{"compound": "Hf2ZrCN", "space_group": "R3m", "method": "GGA-PBEsol", "average volume per atom [Å³ per atom]": 14}
{"compound": "As4BeGeMgSi", "space_group": "I-4", "method": "HSE", "Debye characteristic temperature from elastic data [K]": 374.8}